Simulation summary

Q: What does PET-OMAD-S (machine-learned potential) give for N2 Ta1 V1 in Pmm2, no. 25 ([100] axis strained uniaxially by -2%)?
A: The lowest Γ-point phonon frequency excluding acoustic modes (imaginary reported as negative) is 233.1 cm^-1.